Calculated properties

Calculations on an O atom (neighbours Ga at 1.80 Å (which has 4 O), Ga at 2.04 Å (5 O), In at 2.14 Å (6 O)) in amorphous indium gallium zinc oxide with an atomic ratio of In:Ga:Zn = 1:4:1 (pristine, quenched model 1, 1 eV broadening, energies calibrated against the measured ZnO peak) with LAK with a full core hole on r²SCAN geometries (remark: such values missed their lab check; a learned potential made the glass) yield an energy of the 5th of 5 peaks in the oxygen K-edge X-ray absorption spectrum of 545.1 eV.